Computed values

Within r2SCAN+rVV10, MgSn2S2Se (Immm) is found to have a formation energy from the elements of -0.80 eV/atom.
Within DFT-HSE06, BaIrSnO6 (P312) (constrained to the BaIrGeO6 lattice) is found to have a calculated band gap E_g of 1.36 eV.
SrYCuS3 (Cmcm) was studied in DFT-PBEsol, where its electron effective mass m* equals 0.69 m0.
Within DFT-r2SCAN, IrNi5 (Cmmm) (biaxial ε_∥ = -1.5%, (010) plane) is found to have an electronic density of states near the Fermi level (within about 0.2 eV) of 1.122 states/eV per atom, a spin polarization around the Fermi energy of -67.73 %, a maximum atom-resolved spin moment of 0.847 μB, a strain energy E_s of 4.667 meV/atom and an average in-plane stress (σ_xx + σ_yy)/2 (tensile > 0) of -4.743 GPa.
Cu2CdZrS2Se2 (Fmm2) was studied in SevenNet-0 (machine-learned potential), where its average volume per atom equals 23.5 Å³ per atom.
Within DFT-PBEsol, Sr4Au4In3Ag (P1) is found to have a density of 8.636 g/cm3, an average nearest-neighbor distance of 2.923 Å, an a of 5.901 Å, a cell parameter along the b axis of 6.557 Å, a c-axis lattice parameter of 8.812 Å and an average bond length from Ag to its 10 closest atoms of 3.239 Å.
Within optB88-vdW, Ni2CuAl2 (P3m1) is found to have an average volume per atom of 13.6 Å³ per atom.
Hf5Cd (P4/mmm) (+2% uniaxial strain along [100]) was studied in DFT-r2SCAN, where its average volume per atom equals 22.2 Å³ per atom.